Computed values

Calculations on Th2N2S in P-3m1 with r2SCAN yield a volumetric mass density of 8.95 g/cc, a formation energy with respect to competing phases of -289 meV per atom and an E_coh per atom of 7.14 eV/atom. Experiment gives it a density of 9.04 g/cm³ (Ce2O2S type, X-ray density, X-ray diffraction).
With r2SCAN+U, we obtain for Fe4BaO7 in P-31c a volumetric mass density of 4.91 g/cc and a formation energy with respect to competing phases of -15 meV per atom.
With r2SCAN, we obtain for Zn (zinc) in P-3m1 a volumetric mass density of 7.41 g/cc, a formation energy with respect to competing phases of 15 meV per atom, an E_coh per atom of 1.46 eV/atom and a DOS at the Fermi level of 0.21 per eV per atom. Experimentally, Zn (distorted hcp, P63/mmc) has a density of 7.14 g/cm³ (298 K). Experimentally, Zn (phase not stated) has a cohesive energy of 31.4 kcal/mol (latent heat of vaporization).
With r2SCAN, we obtain for zinc-blende strontium oxide a volumetric mass density of 3.95 g/cc, a formation energy with respect to competing phases of 210 meV per atom and an E_coh per atom of 5.08 eV/atom. Experiment gives SrO (Fm-3m) a cohesive energy of 5.2 eV per atom (atomization enthalpy at 298 K, from measured heats, thermochemical cycle). Experiment gives SrO (rock salt, Fm-3m) a density of 5.009 g/cm³ (298 K, X-ray density).